DFT results

Q: What does B3LYP-D4/C-PCM give for the first intermediate of Ga–As bond scission in Ga(OH)₂(H₂O)-AsH₂ (GaAs cluster model) by HF in water (1 further explicit water, etchant at 1 mol/L, a path on which the metal first binds the new group; at this point: with the bond whole and a new group other than water on the metal)?
A: The Ga-As bond distance (bond to the leaving group) is 2.420 Å, the new Ga–F bond length is 1.841 Å and the new bond–leaving group bond angle is 118 deg.